r²SCAN predicts that epsilon-Co$_{3}$N has a volume of 9.7 Å³/atom.